DFT results

Task: estimate the detailed balance with unit sticking on optB88-vdW//rev-vdW-DF2 result for Hf(N(CH3)2)3Cp adsorbed on Si-terminated HfSi(210) (axes b < c < a) (remark: the same calculation in rev-vdW-DF2 missed its lab check on binding energies).
Answer: log10 of the rate constant for desorption in s⁻¹ at 200 °C 2.7, log10 of the rate constant for desorption in s⁻¹ at 300 °C 5.8 and log10 of the rate constant for desorption in s⁻¹ at 400 °C 8.0

Q: What does detailed balance with unit sticking on r2SCAN+rVV10//rev-vdW-DF2 give for Ti(CH3)2Cp2 adsorbed on Si/Ti-terminated Ti5Si3(0001) (remark: the same calculation in rev-vdW-DF2 missed its lab check on binding energies; run without spin, with rev-vdW-DF2's change with spin added; the program warned about an electronic state)?
A: The log10 of the rate constant for desorption in s⁻¹ at 200 °C is -2.3, the log10 of the rate constant for desorption in s⁻¹ at 300 °C is 1.3 and the log10 of the rate constant for desorption in s⁻¹ at 400 °C is 3.7.

Q: What does detailed balance with unit sticking on optB88-vdW//rev-vdW-DF2 give for AlClI2 adsorbed on the Al/Cu-terminated (001) surface of η2-CuAl, indexed with b < c < a (remark: the same calculation in rev-vdW-DF2 missed its lab check on binding energies)?
A: The log10 of the rate constant for desorption in s⁻¹ at 200 °C is -8.8, the log10 of the rate constant for desorption in s⁻¹ at 300 °C is -4.3 and the log10 of the rate constant for desorption in s⁻¹ at 400 °C is -1.2.

Task: estimate the detailed balance with unit sticking on optB88-vdW//rev-vdW-DF2 result for N2 adsorbed on the Al-terminated Ni2Al3(10-11) surface (remark: the same calculation in rev-vdW-DF2 missed its lab check on binding energies).
Answer: log10 of the rate constant for desorption in s⁻¹ at 200 °C 2.8, log10 of the rate constant for desorption in s⁻¹ at 300 °C 5.2 and log10 of the rate constant for desorption in s⁻¹ at 400 °C 6.9

Q: What does detailed balance with unit sticking on optB88-vdW//rev-vdW-DF2 give for Mo(CO)6 adsorbed on Mo/Si-terminated tetragonal MoSi2(110) (remark: the same calculation in rev-vdW-DF2 missed its lab check on binding energies)?
A: The log10 of the rate constant for desorption in s⁻¹ at 200 °C is 5.6, the log10 of the rate constant for desorption in s⁻¹ at 300 °C is 7.7 and the log10 of the rate constant for desorption in s⁻¹ at 400 °C is 9.1.

Q: What does detailed balance with unit sticking on RPBE//rev-vdW-DF2 give for adsorbed AlCl2F on the Al-terminated ZrAl3(110) slab in the D0₂₃ structure (remark: the same calculation in rev-vdW-DF2 missed its lab check on binding energies)?
A: The log10 of the rate constant for desorption in s⁻¹ at 200 °C is 1.4, the log10 of the rate constant for desorption in s⁻¹ at 300 °C is 4.1 and the log10 of the rate constant for desorption in s⁻¹ at 400 °C is 5.9.

Q: What does detailed balance with unit sticking on optB88-vdW//rev-vdW-DF2 give for AlHF2 adsorbed on Al/Ru-terminated RuAl(110) (remark: the same calculation in rev-vdW-DF2 missed its lab check on binding energies)?
A: The log10 of the rate constant for desorption in s⁻¹ at 200 °C is -10.6, the log10 of the rate constant for desorption in s⁻¹ at 300 °C is -5.8 and the log10 of the rate constant for desorption in s⁻¹ at 400 °C is -2.5.

Q: What does detailed balance with unit sticking on optB88-vdW//rev-vdW-DF2 give for SiH3F on ZrSi2(021) (axes c < a < b), Si termination (remark: the same calculation in rev-vdW-DF2 missed its lab check on binding energies)?
A: The log10 of the rate constant for desorption in s⁻¹ at 200 °C is 10.9, the log10 of the rate constant for desorption in s⁻¹ at 300 °C is 11.7 and the log10 of the rate constant for desorption in s⁻¹ at 400 °C is 12.1.

Q: What does detailed balance with unit sticking on rev-vdW-DF2 give for Al(CH3CH(CH2)CH3)I2 adsorbed on Al/Cu-terminated θ-CuAl2(101) (remark: this method missed its lab check on binding energies; some starts fell apart, so it may be short-lived)?
A: The log10 of the rate constant for desorption in s⁻¹ at 200 °C is -2.0, the log10 of the rate constant for desorption in s⁻¹ at 300 °C is 1.4 and the log10 of the rate constant for desorption in s⁻¹ at 400 °C is 3.8.

Q: What does detailed balance with unit sticking on r2SCAN+rVV10//rev-vdW-DF2 give for adsorbed cyclic C(CH3)CH2CH2CH2CH on the HfN(100) surface exposing both Hf and N (remark: the same calculation in rev-vdW-DF2 missed its lab check on binding energies)?
A: The log10 of the rate constant for desorption in s⁻¹ at 200 °C is 1.6, the log10 of the rate constant for desorption in s⁻¹ at 300 °C is 4.5 and the log10 of the rate constant for desorption in s⁻¹ at 400 °C is 6.5.

Task: estimate the detailed balance with unit sticking on RPBE//rev-vdW-DF2 result for cyclo-C(CHCH3)CHCHCHCH adsorbed on Rh(100) (remark: the same calculation in rev-vdW-DF2 missed its lab check on binding energies).
Answer: log10 of the rate constant for desorption in s⁻¹ at 200 °C -3.1, log10 of the rate constant for desorption in s⁻¹ at 300 °C 0.7 and log10 of the rate constant for desorption in s⁻¹ at 400 °C 3.4

Q: What does detailed balance with unit sticking on optB88-vdW//rev-vdW-DF2 give for AlH2(Me-amd) on Al/Ni-terminated NiAl(110) (Me-amd: N,N'-dimethylacetamidinate) (remark: the same calculation in rev-vdW-DF2 missed its lab check on binding energies)?
A: The log10 of the rate constant for desorption in s⁻¹ at 300 °C is -0.2 and the log10 of the rate constant for desorption in s⁻¹ at 400 °C is 2.3.